{"formula": "zinc-blende SiC", "case": "P–vacancy defect pair (P_Si–V_Si), 3C polytype, charge 0, Cs symmetry, atom: the defect's P, with 4 C as neighbours", "xc": "r2SCAN", "remark": "the ground state's spin is unsure", "single-atom (Einstein) wavenumber (stiffest axis, with all other atoms held) [cm-1]": 528, "single-atom (Einstein) wavenumber (middle axis, with all other atoms held) [cm-1]": 512, "single-atom (Einstein) wavenumber (softest axis, with all other atoms held) [cm-1]": 480}
{"formula": "Al(111) clean surface", "case": "reaction Cl* + SiH3* → SiH3Cl (ligand's removal by a reducing agent's fragment; following SiH3Cl → SiH3* + Cl*; the grafted Si is bonded to one Al of the surface), in-plane supercell area 1.10 nm²", "xc": "RPBE//r²SCAN+rVV10", "remark": "not checked against measurements; its electronic state is in doubt", "reverse barrier (from the adsorbed products) [eV]": 0.87}
{"formula": "amorphous oxide of Ga and Zn in the atomic ratio 1:1", "case": "O atom (bonded to 1 Ga and 2 Zn; 2.97 Å from the defect) at an O vacancy (charge 0; the missing O was bonded to 1 Ga and 3 Zn; nearest metals Zn at 1.6 Å, Zn at 1.6 Å, Zn at 1.9 Å, Ga at 2.2 Å and Ga at 3.2 Å)", "xc": "LAK on r²SCAN geometries", "remark": "such values missed their lab check; a learned potential made the glass", "quadrupole coupling C_Q of ¹⁷O [MHz]": 3.94}
{"formula": "OH-terminated α-cristobalite SiO₂(101) with 4.9 single Si-OH groups per nm²", "case": "band of the O-H stretch of OH bonded to Hf (the highest in wavenumber of 3 such; one mode per cell) at the reacting site before the step Hf-O-H* + TiCl4 → Hf-O-TiCl3* + HCl (earlier: HfCl4 binds at O-H and loses Cl as HCl, then H2O replaces the grafted group's Cl with OH, releasing HCl (three times)), 1.6 nm² per periodic cell", "xc": "rev-vdW-DF2", "remark": "not checked against measurements", "infrared intensity (per cell, field normal to the surface) [km/mol]": 99}